Computed values

Within r2SCAN, S at the coincidence interface of Cu(111) with N-terminated TiN(111) (one solute atom per 0.66 nm², matched at 4:3 surface cells, rotated by 30°, TiN strained by -2.4% and -2.4%) (remark: not checked against measurements; an idealized interface, with no sites tried inside the TiN) is found to have a free-surface segregation energy of a substitutional solute in bulk copper, segregated to the TiN fracture surface (negative if bound) of -0.47 eV. Within HISS, an O vacancy plus added NH near the interface between amorphous HfO2 and the amorphous InGa3Zn2O8 beneath it (0.2 Å into the amorphous HfO2 from interface 1) (remark: one site in one model; the glass itself may hold the carrier; the passivant doesn't stay bonded at the defect; includes a wider rearrangement of the stack; the same calculation in HSE06 missed its lab check) is found to have an ε(+4/+3) − E_VBM, a-InGa3Zn2O8 of 2.93 eV and an ε(+3/0) − E_VBM, a-InGa3Zn2O8 of 3.26 eV. Within LAK on r2SCAN geometries, an O atom (neighbours Zn at 1.93 Å (which has 4 O), Zn at 2.02 Å (4 O), Zn at 2.02 Å (4 O), Zn at 2.18 Å (5 O); 2.42 Å from the defect) with the most spin in its sphere at interstitial H (charge 0; as H on metal; nearest metals Zn at 1.7 Å, Zn at 1.7 Å, Zn at 2.6 Å, Zn at 2.7 Å and Zn at 3.0 Å) in InGaZnO4 (amorphous, quench rate = 270 K/ps) (remark: a learned potential made the glass; this form is never the stable one in HSE06) is found to have a s-orbital spin population in the atom's PAW sphere of 0.008 electrons and a p contribution to the atom's net spin in its projector augmented-wave (PAW) sphere of 0.220 electrons. Within RPBE//rev-vdW-DF2, the reaction Ru(C6H6)(chd)* → Ru(chd)* + C6H6* on Ru(0001) (chd: 1,3-cyclohexadiene) (remark: this method puts whole depositions too far uphill) is found to have a reaction energy E_rxn, non-interacting separate adsorbates of -1.95 eV. isolated Ir atom on substrate-free 1H-MoS2 single layer with a same-side S vacancy pair on nearest-neighbour sites of the upper face was studied in r2SCAN+rVV10 (remark: this method missed its lab check; the highest hop lies on one face, not in the crossing), where its energy at the top of the pass-through barrier, relative to the atom far from the sheet equals -2.15 eV, its transition-state energy for passing through the sheet, relative to bulk Ir equals 5.43 eV and its transition-state energy of through-layer migration, adatom on the pristine layer as reference equals 1.05 eV. A Cl atom (bonded to Mo; one of 2 alike) of intact adsorbed MoO2Cl2 on Si(100)-(2×1) with one NH2 and one H coadsorbed on each dimer in a non-alternating arrangement along the row (coverage 0.85 per nm²) was studied in HSE06 ΔSCF on r2SCAN+rVV10 geometries (remark: its lab check passed, but had no case like this; at best metastable, as a reacted form is lower), where its Cl 2p3/2 core-electron binding energy (CEBE) from the adsorbate-free substrate's vacuum level on a scale anchored to one measured line equals 202.57 eV. MoOF4 adsorbed on Mo(321) was studied in detailed balance with unit sticking on optB88-vdW//rev-vdW-DF2 (remark: the same calculation in rev-vdW-DF2 missed its lab check on binding energies; some starts fell apart, so it may be short-lived), where its log10 of the thermal desorption rate constant k_des in s⁻¹ at 200 °C equals -29.3, its log10 of the thermal desorption rate constant k_des in s⁻¹ at 300 °C equals -21.1 and its log10 of the thermal desorption rate constant k_des in s⁻¹ at 400 °C equals -15.5. Within PBEsol, an anatase cell of 8 TiO2 units in which scandium replaces 2 of the titanium atoms and 1 oxygen atom is missing (lowest arrangement found, stress-free, space group P1, the ideal anatase cell's axes a ≤ b, single domain at 0 K and fixed strain) (remark: the same calculation in r2SCAN+rVV10 missed its lab check; the anatase cell is probably only metastable; the anatase cell is partly reconstructed) is found to have an average static dielectric constant of 20.6, an εa(0) of 16.8, a zero-frequency dielectric constant for E ∥ b of 23.2 and a c-axis static dielectric constant of 21.9. polar orthorhombic (Pca21) HfO2 with La on 6.25% of the cation sites and compensating vacancies on 1.56% of the O sites ((111) film at -1% biaxial strain, one quasi-random Hf30La2O63 cell, single domain, axis 1 the long one and 3 along the polarization as counted from fluorite) was studied in PBEsol (remark: not checked against measurements), where its substrate-clamped piezoelectric constant d33,f in the out-of-plane direction equals -3.84 pm/V. A Zn atom (with a share of the trapped electrons; neighbours O at 1.93, 2.03 and 2.17 Å; nearest metal Zn at 2.41 Å; 2.7 Å from the defect) at interstitial H (charge -1; as a hydroxyl; nearest metals Zn at 2.3 Å, Zn at 2.4 Å, Zn at 2.5 Å, In at 2.5 Å and Zn at 2.7 Å) in amorphous In-Ga-Zn oxide (In:Ga:Zn = 2:1:3) was studied in LAK ΔSCF on r2SCAN geometries (remark: not checked against measurements; a learned potential made the glass; it may ionize in a larger cell; metals trap two of the electrons, and in HSE06 such forms are almost never as stable as charge +1; includes a lasting rearrangement of the glass; without the cell's charged background, about 0.2 eV higher per unit of positive charge), where its Zn 2p binding energy relative to the average for zinc in the defect-free film equals -0.23 eV. Within LAK on r2SCAN geometries, a Ga atom (bonded to 5 O; 3.68 Å from the defect) at an O vacancy holding one H (charge -1; as H on metal; the missing O was bonded to 1 Ga and 3 Zn; nearest metals Ga at 1.6 Å, Zn at 1.6 Å, Ga at 2.0 Å, Ga at 3.2 Å and Ga at 3.3 Å) in a-InGaZnO (In:Ga:Zn = 1:3:2) (remark: such values missed their lab check; a learned potential made the glass; it may ionize in a larger cell; metals trap two of the electrons, and in HSE06 such forms are almost never as stable as charge +1) is found to have a nuclear quadrupole coupling constant C_Q of ⁷¹Ga of 35.8 MHz. H2 as a molecular interstitial in an amorphous oxide with cation composition Ga:Zn = 5:1 was studied in r2SCAN (remark: a learned potential made the glass; not checked against measurements), where its standard deviation over void-adjacent sites of the lowest single-step barrier for H2 dissociation into a metal-bound H and a hydroxyl in charge state 0 equals 0.22 eV and its SD of the minimum one-step H2 hopping barrier across sites bordering voids (charge state 0) equals 0.48 eV.